Calculated properties

compound	space group	method	result
Cs2K2CdAs2	R-3m	r²SCAN+rVV10	average net Bader charge per Cs atom 0.68 e; average net Bader charge per K atom 0.76 e; average net Bader charge per Cd atom -0.08 e; average net Bader charge per As atom -1.41 e
CaYMgAl	F-43m	DFT-r2SCAN	average net Bader charge per Ca atom 1.25 e; average net Bader charge per Y atom 1.18 e; average net Bader charge per Mg atom -0.12 e; average net Bader charge per Al atom -2.31 e
CaPb2WO6	P2_1/c	DFT-r2SCAN	average net Bader charge per Ca atom 1.60 e; average net Bader charge per Pb atom 1.43 e; average net Bader charge per W atom 3.12 e; average net Bader charge per O atom -1.26 e
La2Cr3O12	Fddd	DFT-r2SCAN	average net Bader charge per La atom 2.29 e; average net Bader charge per Cr atom 2.20 e; average net Bader charge per O atom -0.93 e